Calculated properties

[r²SCAN] NiSn (P63/mmc): lowest ω_opt(Γ) (< 0 if imaginary) = 135.4 cm⁻¹, 300 K lattice-scattering resistivity in the basal plane = 5.122 μΩ cm, 300 K lattice-scattering resistivity along c = 11.80 μΩ cm, λ = 0.284, average distance an electron travels between collisions at 300 K = 14.55 nm
[PET-OMat-S (machine-learned potential)] AlB3SbAs3 (Pm): lowest ω_opt(Γ) (< 0 if imaginary) = 79.44 cm⁻¹
[r²SCAN] ThCr2Si2-type Co2SrSi2, -1% biaxial strain parallel to (001): lowest ω_opt(Γ) (< 0 if imaginary) = 154.1 cm⁻¹
[r²SCAN] InGa3P2As2 (R3m), +2.25% shear strain between [0001] and [1-100]: lowest ω_opt(Γ) (< 0 if imaginary) = 43.81 cm⁻¹
[PBEsol] InNaK2I4 (P2/m): lowest ω_opt(Γ) (< 0 if imaginary) = 25.79 cm⁻¹, ⟨ε_∞⟩ = 3.837, long-wavelength refractive index n_∞ averaged over polarisation directions = 1.959
[optB88-vdW] AlNiWTi (F-43m): lowest ω_opt(Γ) (< 0 if imaginary) = 153.6 cm⁻¹
[rVV10] Hf3Te5Se (R3): lowest ω_opt(Γ) (< 0 if imaginary) = 53.22 cm⁻¹
[PET-OMat-S (machine-learned potential)] TlBaLiSb2 (I-4m2): lowest ω_opt(Γ) (< 0 if imaginary) = 46.48 cm⁻¹
[PET-MAD-S 1.6 (machine-learned potential)] Nb2Sc5O12 (C2/m), -1% biaxial strain parallel to (100): lowest ω_opt(Γ) (< 0 if imaginary) = 104.8 cm⁻¹
[MACE-MPA-0 (machine-learned potential)] HfFe4Si3 (P4/mmm), -3% (001) biaxial strain, out-of-plane dimension fixed: lowest ω_opt(Γ) (< 0 if imaginary) = 169.0 cm⁻¹
[PBEsol] AuLiBa2As2 (P-6m2): lowest ω_opt(Γ) (< 0 if imaginary) = 63.31 cm⁻¹
[HISS] CuNiGe4 (R-3m) (remark: doubtful: it relaxed to a cell whose proportions differ from the given one's by over 8%): lowest ω_opt(Γ) (< 0 if imaginary) = 73.30 cm⁻¹